Simulation summary

compound & case & functional & remark & result \\
\hline
F-covered α-cristobalite SiO2(101), 4.9 F per nm² & etch step (*O)SiF3 + F(g) → *O• + SiF4(g) (F• breaking the last Si-O back bond, from the Si side; once the site has reacted with 2 HF), in-plane supercell area: 1.63 nm2 & transition-state theory on HSE06-D3(BJ)//r²SCAN+rVV10 & this method missed its lab check on barriers; a barrierless path may exist; semilocal DFT tends to lower or remove radicals' barriers & log10 of the pseudo-first-order rate constant in s⁻¹ per free site, from the gas at 1 Torr and 25 °C -2.1; log10 of the pseudo-first-order rate constant in s⁻¹ per free site, from the gas at 1 Torr and 250 °C 0.5; log10 of the pseudo-first-order rate constant in s⁻¹ per free site, from the gas at 1 Torr and 600 °C 2.0 \\
clean (111) surface of silicon in its 2×2 adatom reconstruction & reaction PCl3(g) → PCl2* + Cl* (dissociative adsorption; PCl2 goes to the Si adatom and Cl to the Si rest atom) at an adatom and the nearest rest atom (bare Si and bare Si), 1.54 nm² simulation cell & transition-state theory on rev-vdW-DF2//r²SCAN+rVV10 & r2SCAN+rVV10 missed its lab check on barriers & lg(r/s⁻¹) per free surface site, gas → TS, 1 Torr, 400 °C 2.3; lg(r/s⁻¹) per free surface site, gas → TS, 1 Torr, 600 °C 2.1; lg(r/s⁻¹) per free surface site, gas → TS, 1 Torr, 800 °C 2.0; lg(r/s⁻¹) per free surface site, gas → TS, 1 Torr, 1000 °C 1.9; log10[k(400 °C)/s⁻¹], starting from the adsorbed state 9.2; log10[k(600 °C)/s⁻¹], starting from the adsorbed state 9.8 \\